Calculations on the initial uptake of (cyclopentadienyl)tris(dimethylamido)hafnium after the inhibitor (dimethylamino)trimethylsilane (100 Pa; a full layer wherever it stays) on clean Cu(111) vs. amorphous HfO₂ with 6.7 OH/nm² (partial pressure of the precursor: 10 Pa) with transition-state theory on optB88-vdW//r2SCAN+rVV10 (no better than guessing on published processes) (remark: r2SCAN+rVV10 missed its lab check on sticking probabilities; first steps on ideal surfaces, not a film's selectivity; one patch of a glass that a learned potential made; this approach missed its lab check on selectivity; uptake on Cu(111) may be too high; uptake on HfO2 is rough) yield a log10 of the uptake rate ratio of Cu(111) to HfO₂ at 150 °C of 22.4 and a log10 of the uptake rate ratio of Cu(111) to HfO₂ at 250 °C of 19.5. Calculations on the reaction 3 MoCl5(g) + 6 SiH3CH3(g) → Mo3Si(s) + 5 SiCl3CH3(g) + 17/2 H2(g) + CH4(g) with ωB97M(2) with measured sublimation enthalpies and rev-vdW-DF2's formation energy of the solid (remark: the same calculation in ωB97M-V missed its lab check) yield a ΔrH(298 K) of -16.70 eV. Calculations on Mo [Im3̄m, #229] (under uniaxial compression along [100], all other stress components relaxed) with r2SCAN yield a stored elastic energy at 0.8% strain in compression of 1.3 meV per atom, a stored elastic energy at 2% strain in compression of 8.3 meV per atom, a stored elastic energy at 4% strain in compression of 34.6 meV per atom, a stored elastic energy at 6% strain in compression of 80.4 meV per atom, a stored elastic energy at 8% strain in compression of 146.0 meV per atom and a stored elastic energy at 10% strain in compression of 227.6 meV per atom. With r2SCAN+rVV10, we obtain for the etch step (*O)3Si(OH) + HF(g) + HF(g) → (*O)3SiF + HF(g) + H2O(g) (HF replacing OH, with a second HF as the proton's relay) on amorphous SiO₂ surface bearing 1.4 free OH groups per square nanometer (at the silicon atom originally bound to oxygen at 1.62, 1.64, 1.64 and 1.66 Å, with the 1.62 Å bond being cleaved, 1.45 nm² slab model) (remark: one patch of a glass that a learned potential made; one site of one small amorphous model; the surface is metastable, as it has a lower form) a vibrational zero-point term in the energy of co-adsorption of both unreacted molecules of 0.18 eV. With optB88-vdW//rev-vdW-DF2, we obtain for CH3C(C)CHCC adsorbed on Ru(0001) precovered with 11.8 O per nm² (1.02 nm² cell) (remark: the same calculation in rev-vdW-DF2 missed its lab check on clean surfaces) a reaction energy of formation from gaseous CH₄ and gaseous H₂ of 7.83 eV and an adsorption energy penalty vs. the clean surface (positive = weaker binding) of 2.18 eV. With binary-encounter-Bethe (BEB) theory on Hartree-Fock orbitals with an ωB97M-V threshold, we obtain for gaseous NbF5(OH2) (name: aquapentafluoroniobium) (remark: not checked against measurements; its ionization threshold is unsure; Hartree-Fock's electronic state may differ from DFT's) a σ_ion (total, electron impact, 200 eV) of 9.18 Å², a σ_ion (total, electron impact, 500 eV) of 6.19 Å² and a σ_ion (total, electron impact, 1000 eV) of 3.98 Å². With PBEsol, we obtain for the Σ75 (7-51)[11-2] symmetric tilt grain boundary in diamond-cubic C (remark: not checked against measurements) an excess energy of the grain boundary per unit area of 2.937 J/m2. With optB88-vdW//rev-vdW-DF2, we obtain for Ni/Si-terminated NiSi(111) with adsorbed CH₃N(CH₃)CHCH(CH₃)O (remark: the same calculation in rev-vdW-DF2 missed its lab check) a formation energy w.r.t. CH₄(g) + H₂O(g) + NH₃(g) + H₂(g) of 2.53 eV. With PBE0-D3(BJ)//ωB97X-D3(BJ), we obtain for gaseous Zn(EtCp)2 (name: bis(ethylcyclopentadienyl)zinc) (remark: not checked against measurements) an ionization energy without geometry relaxation of 7.21 eV, an ionization energy (adiabatic) of 6.91 eV, an adiabatic electron affinity (rearranged anion) of 0.49 eV and an anion vertical detachment energy (after anion rearrangement) of 1.81 eV. With r2SCAN+rVV10, we obtain for the reaction MoO2Br2 → MoO2Br* + Br* on pristine TiN(100) (1.16 nm² surface unit cell) a Bader charge on the reacting Ti atom in the transition state of 1.85 e, a Bader charge on the reacting N atom in the transition state of -1.75 e, a Bader charge on the reacting Mo atom in the transition state of 1.69 e and a Bader charge on the reacting Br atom in the transition state of -0.68 e. With r2SCAN with HSE06 band edges, we obtain for interstitial Mo in cubic BAs [F4̄3m, #216] (remark: a lower state may be missing; a charge may not be stable) a max. stable charge state q of 2 e. Calculations on a 3-layer-thick MoSe₂ nanosheet in AbA/BcB/CaC registry (stacking order: bottom → top, anions: uppercase, applied field: D/ε0 out of plane, positive direction: up, geometry: fixed) with LDA (remark: not checked against measurements) yield an out-of-plane electronic polarisability per unit area over ε_0 (gradient of the potential step against field) of 16.93 Å. Calculations on BN adsorbed on CsCl-type RuSi(110) with Ru/Si termination with optB88-vdW//rev-vdW-DF2 (remark: the same calculation in rev-vdW-DF2 missed its lab check; the surface itself rearranges) yield a formation energy E_f with respect to gaseous BH₃, NH₃ and H₂ of -0.51 eV. With r2SCAN+rVV10, we obtain for polar orthorhombic (Pca21) HfO2 with Gd on 6.25% of the cation sites and compensating vacancies on 1.56% of the O sites ((111) film at +2% biaxial strain, one quasi-random Hf30Gd2O63 cell) an effective coordination number around Gd of 6.4, an average bond length lav of Gd of 2.309 Å, an effective coordination number around Hf of 6.5, an average bond length lav of Hf of 2.137 Å, an effective coordination number around O of 3.3 and an average bond length lav of O of 2.144 Å. With r2SCAN, we obtain for an O atom (neighbours Ga at 1.88 Å (which has 5 O), Zn at 1.96 Å (4 O), In at 2.18 Å (5 O); 2.68 Å from the defect) at interstitial H (charge -1; as H on metal; nearest metals In at 1.9 Å, In at 1.9 Å, Ga at 2.8 Å, Ga at 2.8 Å and Zn at 3.2 Å) in InGaZnO₄ (amorphous) (remark: not checked against measurements; a learned potential made the glass; usually not the lowest form at this charge; includes a lasting rearrangement of the glass; without the cell's charged background, about 0.2 eV higher per unit of positive charge; with the core hole its sign may differ) an initial-state O 1s core-level binding energy shift relative to the O average in the defect-free film of -0.75 eV and an O 1s binding energy shift in the initial-state approximation, relative to the same atom without the defect of -0.42 eV. With r2SCAN, we obtain for yttrium–gallium co-doped tetragonal ZrO₂ (P42/nmc), on 3.12% and 3.12% of cation sites respectively, with 1.56% of O sites vacant as compensation (fully relaxed, single Zr₃₀YGaO₆₃ SQS) (remark: not checked against measurements) a shortest pseudocubic lattice parameter of 5.096 Å, a median of the three pseudocubic lattice parameters of 5.099 Å and a longest pseudocubic lattice parameter of 5.211 Å. With r2SCAN-D4//ωB97X-D3(BJ), we obtain for the gas-phase reaction e + TiF₂(OH) → TiF(OH) + F⁺ + 2e (remark: not checked against measurements) a thermodynamic threshold (T = 0 K) of 23.99 eV. With CCSD(T)//ωB97X-D3(BJ), we obtain for the gas-phase reaction HCl + Si(NH2)3 → H + SiCl(NH2)3 (second reactant: a molecular model of a K centre, which is a threefold Si with an unpaired electron; surface modeled: silicon nitride) (remark: not checked against measurements) a ΔH‡ (298 K, doublet path, vs. separated reactants) of 38.0 kJ mol⁻¹. With a mean-field microkinetic model on optB88-vdW//rev-vdW-DF2 (worse than guessing on published processes), we obtain for thermal ALD of Rh on Rh(111) using sequential pulses of Rh(Me-amd)(CO)₂, HI and H₂ (doses: 10 Pa for 2 s then 100 Pa for 10 s then 100 Pa for 10 s, with 5 s purges, Me-amd: N,N'-dimethylacetamidinate) (remark: this model missed its lab check; the model has no sink for the precursor's carbon, so any that stays limits growth; no growth of Rh; that may be false, as this functional puts deposition too far uphill) a net Rh GPC at 100 °C of 0.011 atoms/nm² and a net Rh GPC at 200 °C of 0.033 atoms/nm². With LAK on r2SCAN geometries, we obtain for an O atom (bonded to 4 Zn at 1.91 to 2.10 Å) in amorphous Ga-Zn oxide (Ga:Zn = 1:5) (defect-free, quenched sample 1) (remark: such values missed their lab check; a learned potential made the glass) an oxygen-17 quadrupolar coupling C_Q of 2.68 MHz. With rev-vdW-DF2, we obtain for the reaction Al(CH3CH(CH2)CH3)3I* + TiI3* → Al(CH3CH(CH2)CH3)2I* + Ti(CH3CH(CH2)CH3)I3* on Al-terminated γ-TiAl(110) (remark: this method missed its lab check) an Ea relative to separately adsorbed reactants of 1.15 eV. Calculations on wurtzite Al0.75Sc0.25N with Ga on 33.3% of the cation sites (stress-free, one quasi-random Al20Ga16Sc12N48 cell, uniform polarization reversal through the layered hexagonal structure) with r2SCAN yield a Psp (half the switching charge along c) of 120.3 μC/cm². With HSE06-D3(BJ)//r2SCAN+rVV10, we obtain for CF3COOH adsorbed on non-crystalline HfO₂ with 6.7 surface OH groups per square nanometer (1.19 nm² surface unit cell) (remark: not checked against measurements; one patch of a glass that a learned potential made) an energy of molecular adsorption, with negative values meaning bound of -1.09 eV. Calculations on the gas-phase dissociation GeCl2(PMe3) → GeCl(PMe3) + Cl with PBE0-D3(BJ)//ωB97X-D3(BJ) (remark: not checked against measurements) yield a bond dissociation energy at 0 K of 3.95 eV. With ωB97X-D3(BJ), we obtain for gaseous PtMe⁺ (singlet, cation of: methylplatinum) (remark: lacks the spin-orbit correction) a Hirshfeld charge on Pt of 0.84 e and a charge on the methyl ligand from Hirshfeld population analysis of 0.16 e. With r2SCAN+rVV10, we obtain for one W atom on free-standing monolayer GaSe with one Se vacancy in the upper face (remark: not checked against measurements; a trap on the path costs more to leave; assumes that the spin changes freely; leaving the opening costs more) a through-sheet diffusion barrier from above, starting at the landing site of 2.57 eV and a through-layer migration barrier for an atom landing on the lower face, relative to its landing site of 3.74 eV. With r2SCAN+rVV10, we obtain for the reaction Mo(CO)6 → Mo(CO)5* + CO at a full inhibitor layer of methanesulfonic acid (bound by MeSO3H + OH* → CH3SO3* + H2O; 3.6 per nm²) on amorphous Al2O3 with 7.2 OH per nm² (1.11 nm² cell) (remark: not checked against measurements; one patch of a glass that a learned potential made; the slab has a lower form) an energy of the adsorbed products relative to the separated reactants of 1.68 eV and a reaction energy from the separated reactants to the separated products of 1.81 eV. With ωB97M-V//ωB97X-D3(BJ), we obtain for the gas-phase ion-pair formation e⁻ + RuF5 → RuF4⁺ + F⁻ + e⁻ (remark: not checked against measurements; a ground state's spin is unsure) a thermodynamic threshold (T = 0 K) of 10.73 eV. With ωB97M-V//ωB97X-D3(BJ), we obtain for gaseous HfBr(NMe2)⁻ (anion of: bromo(dimethylamido)hafnium) a GS spin multiplicity of 2. Calculations on the gas-phase dissociative electron attachment e⁻ + Ir(EtCp)(C2H4) → Ir(C2H4) + EtCp⁻ with PBE0-D3(BJ)//ωB97X-D3(BJ) (remark: not checked against measurements) yield a thermodynamic threshold (T = 0 K) of 2.36 eV. With CCSD(T)//ωB97X-D3(BJ), we obtain for the gas-phase dissociative ionization e⁻ + Ge(OMe)2 → Ge(OMe) + OCH3⁺ (rearranged) + 2 e⁻ (remark: not checked against measurements) a thermodynamic threshold (T = 0 K) of 11.18 eV. Calculations on the gas-phase reaction IrCp(CO)2 → IrCp(CO) + CO with ωB97M(2)//PBE0-D3(BJ) (remark: not checked against measurements; a ground state's spin is unsure) yield a BDE at 298 K of 296.4 kJ mol⁻¹.